Formula  Space group  Theory  HfSe–HfTe mixing energy (I41md endmembers as reference) [meV atom⁻¹]
Hf4TeSe3  C2  N12-SX  47.79
Hf4Te3Se  C2  HSE06 hybrid DFT  38.14